According to ωB97M-V/SMD//B3LYP-D4, TS3 for Sn–O cleavage by HF in the SnO2 cluster model Sn(OH)3-OSn(OH)3 in aqueous solution (6 further explicit waters, etchant at 1 mol/L, a path on which the metal first binds the new group; at this point: Sn-O breaks) (remark: the vibrations don't confirm a saddle) has an IAO net charge q(Sn) of the central atom of 2.01 e and an IAO charge on the leaving O of -0.72 e.